Calculated properties

- InGa2Al2P5 (space group Imm2), (010)-plane biaxial strain: -3.6%: GFN1-xTB (tight binding) strain energy 26.11 meV/atom, mean biaxial stress (tension positive) -5.224 GPa
- Ruddlesden-Popper strontium orthostannate (space group I4/mmm), (110)-plane biaxial strain: -0.8%: PET-OMAD-S (machine-learned potential) strain energy 1.349 meV/atom, mean biaxial stress (tension positive) -1.850 GPa
- ZnCd3Te4 (space group P-43m), -1.2% uniaxial strain along [110]: MACE-MPA-0 (machine-learned potential) strain energy 0.595 meV/atom, axial stress under uniaxial loading (tensile positive) -0.455 GPa
- ZrAsBr, two-dimensional (2D) nanosheet, uniaxially strained in-plane by -1.2%, normal to a shortest lattice vector: PET-OMat-S (machine-learned potential) strain energy 0.935 meV/atom, 2D uniaxial stress σ (positive in tension) -0.587 N/m